Simulation summary

At the HSE06 level, Na on In's site in ZnInGaO4 in R3m (ordered model, neutral) shows a Na–O distance to the 2 nearest O neighbors of 2.19 Å, a Na–O bond-stretching force constant (2 nearest O neighbours) of 3.3 eV/Å², a Na–O distance (3rd to 4th nearest O atoms) of 2.25 Å, a Na–O stretching force constant for the 3rd to 4th nearest O atoms of 2.2 eV/Å², a separation between sodium and its 5th closest neighboring oxygen atom of 2.35 Å and a k_stretch(Na–O) for the 5th nearest O of 1.0 eV/Å².